{"compound": "orthorhombic N2OSi2", "space_group": "Cmc21, no. 36", "system": "Al–C defect pair (AlSi–CN), charge 0", "method": "r2SCAN meta-GGA", "Si Bader charge (one atom, 3.0 Å from the defect center) [e]": 3.13, "O Bader charge (one atom, 3.1 Å from the defect center) [e]": -1.61, "N Bader charge (one atom, 3.1 Å from the defect center) [e]": -2.29, "O Bader charge (one atom, 3.3 Å from the defect center) [e]": -1.61, "average partial charge from Bader analysis of 2 silicon atoms 3.5 Å away from the defect center [e]": 3.13, "Si Bader charge (one atom, 3.6 Å from the defect center) [e]": 3.12}
{"compound": "HfO2:(Y,Ta) in the polar Pca2₁ phase, on 6.25% and 6.25% of cation sites respectively", "system": "(001) film at 0% biaxial strain, one quasi-random Hf28Y2Ta2O64 cell, uniform polarization reversal with oxygen crossing the cation planes, through Pbcm", "method": "r2SCAN+rVV10", "mean anion displacement relative to the cations [Å]": 0.695, "effective charge per anion over the polarization reversal path [e]": -2.04}
{"compound": "hydroxylated monoclinic HfO2(-111), with 2.3 terminal OH and 2.3 bridging OH per nm²", "system": "reaction O-H* + SiH4 → O-SiH3* + H2 (first ligand exchange), 1.31 nm² cell", "method": "transition-state theory on HSE06-D3(BJ)//r2SCAN+rVV10", "remark": "r2SCAN+rVV10 missed its lab check on barriers; the saddle may be that of another motion; this method's largest rise lies between other states", "log10 of the barrier-crossing rate in s⁻¹ per vacant site from the gas phase at 100 °C and 1 Torr": 2.4, "log10 of the barrier-crossing rate in s⁻¹ per vacant site from the gas phase at 200 °C and 1 Torr": 2.1, "log10 of the barrier-crossing rate in s⁻¹ per vacant site from the gas phase at 300 °C and 1 Torr": 1.9, "log10 of the barrier-crossing rate in s⁻¹ per vacant site from the gas phase at 400 °C and 1 Torr": 1.8, "log10 of the rate constant (s⁻¹) for reaction from the adsorbed state at 100 °C": 6.6, "log10 of the rate constant (s⁻¹) for reaction from the adsorbed state at 200 °C": 7.9}
{"compound": "bond scission of adsorbed CH3CH2CHC that gives CH3CHCHC* and H* on rhodium (100)", "method": "optB88-vdW//rev-vdW-DF2", "remark": "the same calculation in rev-vdW-DF2 missed its lab check", "energy barrier for the surface reaction from the adsorbed initial state [eV]": 0.55}